## WTi7Si5Ge3 (space group Pm, #6), neutral vacancy on the titanium sublattice (V_Ti) (site 6 of 7), 32-atom cell, μi = μi(pure element)
DFT (PBEsol) results
energy of formation: 2.31 eV